First-principles data

With LDA, we obtain for a sheet of HfSe2 in P63/mmc (2 layers) an EA of 5.9 eV.
With PBEsol, we obtain for Zn-site Cu in trigonal ZnMg2O3 in P-3m1, trigonal (1 in every 6 substituted) a net magnetic moment of the simulation cell (spin only) of 1 μB and a highest spin magnetic moment among all atomic sites of 0.590 μB.
With r2SCAN, we obtain for Sc3InGaN5 in R3m a CBM effective mass of 0.56 mₑ.
Calculations on a freestanding sheet of orthorhombic chromium sulfide bromide (CrSBr) in Pmmn, orthorhombic (1-layer slab) with LDA yield an ionization potential (IP) of 6.0 eV.
With MEAM (force field), we obtain for orthorhombic Fe2Mn(010) surface in Cmmm, orthorhombic (4.0 Å thick layer) a surface energy of 2.1 J/m2.
Calculations on O-site N in cubic ReCrO4 in P-43m, cubic (doped with 6.25% nitrogen) with r2SCAN yield an a of 4.358 Å, an average distance from the dopant site to its 2 nearest neighbors of 1.828 Å and a ΔV_atom/V_atom of -1.207 %.
Calculations on Cr substituting for Co in FeCoC2O6 in R-3 (1 in 4) with LDA yield a net magnetic moment of the simulation cell (spin only) of 27 μB and a highest spin magnetic moment among all atomic sites of 3.553 μB.
Calculations on the (100) surface of Ru2GeSi in P21 (14.4 Å film) with PBEsol yield a workfunction of 4.7 eV.
Calculations on the (11-20) surface of In3GaN4 in R3m (6.9 Å film) with PBEsol yield a surface energy of 1.4 J/m2.
With r2SCAN, we obtain for the (010) surface of Ta2O5 in Cmmm (19.5 Å film) a theoretical band gap E_g of 1.3 eV. Measurements on bulk Ta2O5 (phase not stated) find a band gap of 4.2 eV (300 K).
Calculations on a neutral Ba vacancy in BaCd2P2 in P-3m1 (30-atom cell) with PBE yield a mean radial shift ⟨Δr⟩ of the defect's first neighbours (negative if inward) of 0.071 Å and a greatest distance moved by any host atom of 0.097 Å.
Calculations on a neutral Be vacancy (next to 3 P) in hexagonal Be2K2AsP in P-6m2, hexagonal (24-atom cell, chemical potentials of the pure elements) with TPSS (remark: doubtful: it includes the strain energy of another functional's geometry) yield a ΔE_f of 2.1 eV.